When CuZrSiP in P4/nmm is calculated with HSE06 + SOC, the undoped Seebeck coefficient α at 300 K (scattering rate ∝ DOS) is 7 uV/K and the undoped Seebeck coefficient α at 600 K (scattering rate ∝ DOS) is 9 uV/K.
When Sc6RhAu5 in Cmmm is calculated with r2SCAN meta-GGA, the elastic anisotropy index Aᵁ is 0.21.
When Ir-193 Moessbauer spectrometry of IrAuF6 in P-1 is calculated with r2SCAN meta-GGA, the quadrupole splitting ΔEQ of Ir is -4.66 mm/s, the main component Vzz of the EFG tensor at Ir is -27.3 ×10²¹ V/m² and the iridium electric field gradient (EFG) asymmetry parameter is 0.82.
When Ga4AuAg3Ba2 in P-4m2 is calculated with r2SCAN meta-GGA, the barium electric field gradient (EFG) asymmetry parameter is 0.10, the main component Vzz of the EFG tensor at Au is 13.9 ×10²¹ V/m² and the gold electric field gradient (EFG) asymmetry parameter is 0.00.
When orthorhombic Y2Mo3O12 in Pbcn is calculated with r2SCAN meta-GGA, the one-dimensional r.m.s. amplitude of vibration of yttrium atoms at 298 K is 0.107 Å, the one-dimensional r.m.s. amplitude of vibration of molybdenum atoms at 298 K is 0.116 Å and the one-dimensional r.m.s. amplitude of vibration of oxygen atoms at 298 K is 0.182 Å.
When Te on the Sn site in SnSrTeO6 in P312 (in the growth environment that most promotes this defect) is calculated with r2SCAN with HSE06 band edges (remark: further charges may be stable), the E_form (EF at midgap) is 0.13 eV.
We ran r2SCAN with HSE06 band edges on a Ta atom occupying a Mo lattice site in Mo2Ag2O7 in P-1 (Wyckoff 2i, x = 0.24, y = 0.73, z = 0.04, at equilibrium with the decomposition phases) and found that its E_form (EF at midgap) is 0.76 eV.
When a Ni atom occupying a Si site in melt-quenched amorphous Hf–Si–O (16.7 at.% Hf, 16.7 at.% Si and 66.7 at.% O) is calculated with HSE06 hybrid DFT (remark: this method missed its lab check; a learned potential made the glass; only 3 of 6 sites gave a value), the standard deviation over sites of the vertical charge transition level above the VBM, charge -1 to 0 is 0.23 eV.
We ran r2SCAN meta-GGA on Au-197 Moessbauer spectrometry of AuCeGe in P63mc and found that its quadrupole splitting ΔEQ of Au is 4.25 mm/s, its main component Vzz of the EFG tensor at Au is 40.1 ×10²¹ V/m² and its gold electric field gradient (EFG) asymmetry parameter is 0.00.
We ran r2SCAN+rVV10 and r2SCAN on NiGeSe3 in C2/m and found that its polaron-renormalized hole effective mass is 1.4 m0.
We ran r2SCAN meta-GGA on Pt2VTi in P4/mmm and found that its magnetization M is 0.17 μ_B/atom.
When ZnCu6Mn in C2/m is calculated with r2SCAN + SOC, the magnetocrystalline anisotropy K is 0.073 MJ/m³ and the anisotropy energy E_ani is 0.044 meV per magnetic atom.